DFT results

| Crystal | Symmetry | System | Method | Remark | Result |
|---|---|---|---|---|---|
| aluminum monoxycarbide (Al$_2$CO) | I-42d | neutral $\mathrm{H_{i}}$, 32-atom simulation cell, with respect to the elemental phases | HSE06 hybrid DFT | doubtful: it includes the strain energy of another functional's geometry | formation energy E$_f$ 2.1 eV |
| Mg$_4$Pt$_2$PdAu | R-3m | (10-10) slab, 3.9 Å slab | BEEF-vdW | - | electron work function 4.0 eV |
| Rh3NiPt3 | Cmcm | - | r2SCAN meta-GGA | doubtful | mixing energy relative to Rh$_3$Ni$_4$ and Rh$_3$Pt$_4$ in the I4/mmm structure -37.33 meV/atom |
| Mg$_3$Pd$_2$In | P4/mmm | (110) slab, 6.6 Å slab | r2SCAN meta-GGA | - | N(E) within ~0.2 eV of E$_F$ 0.281 states/eV per atom |
| HfIrRh2 | P4/mmm | - | r2SCAN+D3(BJ)-ATM | - | N(E) within ~0.4 eV of E$_F$ 0.784 states/eV per atom |
| MoNiB$_2$ | P2$_1$/m | (010) slab, 7.6 Å slab | r2SCAN meta-GGA | - | electron work function 4.9 eV |
| AgMnInTe$_3$ | P1 | $\mathrm{Se_{Te}}$ (next to 1 Ag, 1 In and 2 Mn), 1/18 substitution | r2SCAN+rVV10 | - | M$_{tot}$ per cell 0.000 Bohr magnetons; highest spin magnetic moment among all atomic sites 4.463 Bohr magnetons |
| Ru$_5$Rh$_2$Al$_7$ | P2/m | $\mathrm{Cu_{Ru}}$ (site 2 of 3), 1/10 substitution | BEEF-vdW | - | N(E) within ~0.4 eV of E$_F$ 0.539 states/eV per atom |
| CsB$_3$H$_3$ | Fm-3m | $\mathrm{Si_{B}}$, 1/24 substitution | r2SCAN meta-GGA | - | M$_{tot}$ per cell 1 Bohr magnetons; highest spin magnetic moment among all atomic sites 0.085 Bohr magnetons |
| La2Zr2O5Te2 | I4/mmm | (101) surface, 4.1 Å film | r2SCAN meta-GGA | - | E$_{vac}$ − E$_{VBM}$ 4.3 eV |
| Nb$_2$MnPd | P4/mmm | - | PET-OMat-S (machine-learned potential) | - | C44 21.41 GPa; ν$_{VRH}$ 0.416; polycrystalline longitudinal elastic wave velocity v$_l$ 4.975 km s⁻¹; polycrystalline transverse sound velocity 1.885 km s⁻¹; Debye temperature derived from elastic moduli 254.4 K |
| ZrVSb | I4/mmm | - | DFT (PBEsol) | - | compression modulus 138 GPa |